{"compound": "MgO", "system": "Ti dopant on a Mg site adjacent to a Na dopant on a Mg site, charge -1, spin 1, about C2v symmetry, nucleus: Na with 6 O at 2.21 to 2.23 Å, part of the defect, 2.96 Å from the atom with the most spin", "method": "r²SCAN on HSE06 geometries", "remark": "the isotropic part lacks core polarization", "²³Na Fermi contact term [MHz]": -0.17, "²³Na axial hyperfine parameter b (with A∥ = a + 2b) [MHz]": 0.74}
{"compound": "Si", "system": "Na at an interstitial site adjacent to a substitutional Zn atom, charge 0, spin 1/2, about Cs symmetry, nucleus: Na with 1 Zn at 2.50 Å and 9 Si at 2.54 to 2.83 Å, part of the defect, 2.77 Å from the atom with the most spin", "method": "DD-PBE0 on HSE06 geometries", "remark": "probably depends on the cell's size; the isotropic part lacks core polarization", "²³Na Fermi contact term [MHz]": -1.74, "²³Na axial hyperfine parameter b (with A∥ = a + 2b) [MHz]": 1.65}